{"formula": "HgS2Zr", "sg": "R-3m", "xc": "HSE12s", "calculated energy band gap [eV]": 0.36}
{"formula": "AuInZr(110) slab", "sg": "F-43m", "case": "20.4 Å film", "xc": "HSE06 hybrid DFT", "calculated energy band gap [eV]": 0.00}
{"formula": "MgNaO2Rb", "case": "(001)-oriented film, about 9 Å thick (on the ordered crystal's own axes), with K for the outermost Rb", "xc": "HSEsol+SOC", "calculated energy band gap [eV]": 3.06}
{"formula": "ordered Si0.5Ge0.5(100) slab", "sg": "Fmmm", "case": "13.7 Å film, hydrogen-capped", "xc": "HSEsol", "calculated energy band gap [eV]": 1.08, "measured": "Si0.5Ge0.5 (alloy, amorphous): optical gap = 1.45 eV (film, hydrogenated a-Si,Ge:H, about 50 at.% Ge, glow discharge, Tauc plot)"}
{"formula": "ClF2GeRb(010) slab", "sg": "P21/m", "case": "18.0 Å film", "xc": "r2SCAN-L", "calculated energy band gap [eV]": 3.81}
{"formula": "In2CdGeSe4", "sg": "I-42m", "xc": "HSE06 hybrid DFT", "calculated energy band gap [eV]": 0.51}
{"formula": "CNSc4(010) slab", "sg": "C2/m", "case": "6.5 Å film", "xc": "HSE06 hybrid DFT", "calculated energy band gap [eV]": 0.00}
{"formula": "C5Ti6", "case": "(110)-oriented film, about 9 Å thick, with Hf for the outermost Ti", "xc": "GGA-PBEsol", "calculated energy band gap [eV]": 0.00}